Calculated properties

With r²SCAN-D4/SMD//B3LYP-D4, we obtain for the Si-N cleavage reaction in silicon nitride wet etching by aqueous H$_2$PO$_4$⁻ (model cluster Si(NH$_2$)(OH)$_2$-N(SiH$_3$)$_2$) (associative pathway, 3 additional explicit waters, etchant concentration 1 mol/L) (remark: this method missed its lab check) a Gibbs energy of the product complex relative to the separated reactants (25 °C) of -22.2 kJ/mol.
With LC-ωPBE-D3(BJ)/SMD//B3LYP-D4, we obtain for rupture of the silicon–oxygen bond of the low-k organosilicate model compound Si(CH$_3$)(OH)$_2$-OSi(OH)$_3$ by the combined action of H$_3$PO$_4$ and H$_3$O⁺ in an aqueous medium (associative route in 1 M pre-associated etchant with 3 extra explicit solvent waters) (remark: this method missed its lab check) a Gibbs energy of the product complex relative to the separated reactants (25 °C) of 30.7 kJ/mol.
Calculations on Hf–O bond cleavage by F⁻ in the hafnium silicate cluster model Hf(OSiH$_3$)$_2$(OH)-OSiH$_3$ in aqueous solution (explicit solvation by 3 further H2O, 1 mol dm⁻³ etchant, mechanism in which the metal first coordinates the new ligand) with r²SCAN-D4/SMD//B3LYP-D4 (remark: this method missed its lab check; includes the metal's uptake of water; the metal may hold too few waters; forms with a further bridge, which can be much lower, were left out) yield a Gibbs energy of the product complex relative to the separated reactants (25 °C) of -52.3 kJ/mol.
Calculations on Si–P bond cleavage of the Si(OH)$_3$–PH$_2$ cluster (P-doped Si model) by HF$_2$⁻ in water (associative pathway, 3 additional explicit waters, etchant concentration 1 mol/L) with ωB97M-V/SMD//B3LYP-D4 (remark: this method missed its lab check) yield a Gibbs energy of the product complex relative to the separated reactants (25 °C) of -83.2 kJ/mol.
Calculations on aqueous Si-O scission with H$_3$PO$_4$ as the etching species (Si(OH)$_3$-OSi(OH)$_3$ cluster for SiO$_2$) (microsolvated with 1 extra H2O, 1 mol·L⁻¹ etchant, associative (via adduct)) with PBE0-D3(BJ)/SMD//B3LYP-D4 (remark: this method missed its lab check) yield a Gibbs energy of the product complex relative to the separated reactants (25 °C) of 11.9 kJ/mol.
Calculations on the attack of water that breaks the Si–Si bond of the SiGe cluster model Si(OH)$_3$-Si(SiH$_3$)$_2$GeH$_3$ in the aqueous phase (pure water, 3 explicit water molecules added, via the associative pathway) with LC-ωPBE-D3(BJ)/SMD//B3LYP-D4 (remark: this method missed its lab check) yield a Gibbs energy of the product complex relative to the separated reactants (25 °C) of -70.7 kJ/mol.
With LC-ωPBE-D3(BJ)/SMD//B3LYP-D4, we obtain for the aqueous cleavage of the Ge-Ge bond of Ge(OH)3-GeH3 (a cluster model of germanium) by NH2O⁻ (3 further explicit waters, etchant at 1 mol/L, associative path) (remark: this method missed its lab check) a Gibbs energy of the product complex relative to the separated reactants (25 °C) of -16.8 kJ/mol.
With DLPNO-CCSD(T)/CBS//B3LYP-D4 plus ωB97M-V/SMD solvation, we obtain for the aqueous cleavage of the Si-F bond of SiH(SiH3)2-F (a cluster model of silicon after a halogen's etch) by water (helped by HF) (3 further explicit waters, etchant at 1 mol/L, direct path with no adduct) (remark: this method missed its lab check) a Gibbs energy of the product complex relative to the separated reactants (25 °C) of 50.6 kJ/mol.
Calculations on attack by two HF(aq) on the SiN_x model cluster Si(NH$_2$)$_2$(OH)-N(SiH$_3$)$_2$ with rupture of the Si–N bond (associative route in 1 M pre-associated etchant with 3 extra explicit solvent waters) with LC-ωPBE-D3(BJ)/SMD//B3LYP-D4 (remark: this method missed its lab check) yield a Gibbs energy of the product complex relative to the separated reactants (25 °C) of -129.3 kJ/mol.
With LC-ωPBE-D3(BJ)/SMD//B3LYP-D4, we obtain for the aqueous cleavage of the Al-As bond of AlCl2(H2O)-AsH2 (a cluster model of AlAs) by acid hydrolysis with H3O⁺ (3 further explicit waters, etchant at 1 mol/L, hydrolysis) (remark: this method missed its lab check; includes the metal's uptake of water; the metal may hold too few waters) a Gibbs energy of the product complex relative to the separated reactants (25 °C) of -82.3 kJ/mol.
Calculations on the aqueous cleavage of the Si-Ge bond of Si(GeH3)(OH)2-GeH3 (a cluster model of SiGe) by HF2⁻ (2 further explicit waters, etchant at 1 mol/L, associative path) with ωB97M-V/C-PCM//B3LYP-D4 (remark: this method missed its lab check) yield a Gibbs energy of the product complex relative to the separated reactants (25 °C) of -90.7 kJ/mol.
Calculations on the Si-O acid hydrolysis step in wet etching of Al silicate with aqueous H$_3$O⁺ (cluster model Si(OH)$_3$-OAl(OH)$_2$(H$_2$O)) (associative pathway, 3 additional explicit waters, etchant concentration 1 mol/L) with ωB97M-V/SMD//B3LYP-D4 (remark: this method missed its lab check; includes the metal's uptake of water; the metal may hold too few waters; forms with a further bridge, which can be much lower, were left out) yield a Gibbs energy of the product complex relative to the separated reactants (25 °C) of 0.5 kJ/mol.
With ωB97M-V/SMD//B3LYP-D4, we obtain for the aqueous cleavage of the In-O bond of In(OH)2(H2O)-OSi(OH)3 (a cluster model of a silicate of In) by F⁻ (3 further explicit waters, etchant at 1 mol/L, a path on which the metal first binds the new group) (remark: this method missed its lab check; includes the metal's uptake of water; the metal may hold too few waters; forms with a further bridge, which can be much lower, were left out) a Gibbs energy of the product complex relative to the separated reactants (25 °C) of -18.1 kJ/mol.
Calculations on the aqueous cleavage of the In-O bond of In(OH)$_2$(H$_2$O)-OSi(OH)$_3$ (a cluster model of a silicate of In) by acid hydrolysis with H$_3$O⁺ (1 M etchant, +3 explicit H2O, hydrolytic cleavage) with r²SCAN-D4/SMD//B3LYP-D4 (remark: this method missed its lab check; includes the metal's uptake of water; the metal may hold too few waters; forms with a further bridge, which can be much lower, were left out) yield a Gibbs energy of the product complex relative to the separated reactants (25 °C) of -52.5 kJ/mol.
Calculations on the breaking of the silicon-silicon bond in SiH(SiH$_3$)(OH)-SiH$_3$ (a molecular model of silicon) by the NH$_2$O⁻ ion in water (associative pathway, 3 additional explicit waters, etchant concentration 1 mol/L) with DLPNO-CCSD(T)/CBS//B3LYP-D4 plus ωB97M-V/SMD solvation (remark: this method missed its lab check) yield a Gibbs energy of the product complex relative to the separated reactants (25 °C) of -105.3 kJ/mol.
With LC-ωPBE-D3(BJ)/SMD//B3LYP-D4, we obtain for Si–C bond cleavage in the SiC or SiCO cluster model SiF$_3$-C(SiH$_3$)$_3$ by F⁻ in aqueous solution (associative pathway, 3 additional explicit waters, etchant concentration 1 mol/L) (remark: this method missed its lab check) a Gibbs energy of the product complex relative to the separated reactants (25 °C) of -89.6 kJ/mol.